First-principles data

Mg2BeHgZn2Te4S2 in P1 by PBEsol (remark: doubtful) → static dielectric constant ε_0 11.3
Ca₂AgInSe₄ in I-42m, tetragonal by PET-OMAD-S (machine-learned potential) (remark: without LO-TO splitting) → highest optical phonon frequency at Γ 220 cm⁻¹
Ca₂ScTaO₆ in Fm-3m, cubic by r2SCAN+D3(BJ)-ATM → effective mass of electrons 0.56 m₀
ZrRuZn₂ in P4/mmm, tetragonal by r2SCAN+SOC → formation energy -0.28 eV/atom
Al₃Sb₂As in Cm, monoclinic by MACE-MPA-0 (machine-learned potential) → atomic volume 27.5 A^3/atom
YZrN₂ in P4/mmm, tetragonal by r2SCAN → mean density of states in a window of roughly ±0.2 eV centred on E_F 0.215 states/eV per atom, average Fermi velocity 8.985 10⁵ m/s, unscreened plasma energy averaged over polarisation directions 6.217 eV, ħω_p,ab 6.242 eV, bare c-axis plasma frequency ω_p,c 6.168 eV, product of resistivity and electron mean free path, averaged over directions 12.30 10⁻¹⁶ Ω m²
In₂GaPSb₂ in P3m1, trigonal, at the lattice parameters of In₂GaAsSb₂ by PBEsol → computed electronic band gap 0.00 eV
Cu3Al5 in Cmm2 by r2SCAN (remark: doubtful) → mean density of states in a window of roughly ±0.2 eV centred on E_F 0.301 states/eV per atom
orthorhombic CsPbBr₃, uniaxial strain ε = -0.8% along [001] by r2SCAN → E_strained − E_unstrained 0.138 meV per atom, longitudinal stress in uniaxial tension (+) or compression (−) -0.148 GPa
Rh₃Si in P4/mmm, tetragonal by MACE-MPA-0 (machine-learned potential) → min. optical phonon freq. at Γ (imag. as negative) 81.34 cm⁻¹
Mo₄W₅ in P-3m1, trigonal by r2SCAN → a 4.474 Å, length of lattice vector c 8.191 Å, theoretical density 15.24 g/cm3, mean NN distance 2.729 Å, d_min(Mo–first shell) 2.728 Å, maximum distance from Mo to its first-shell neighbors 2.741 Å
Ti2WPd in P4/mmm by r2SCAN → computed electronic band gap 0.00 eV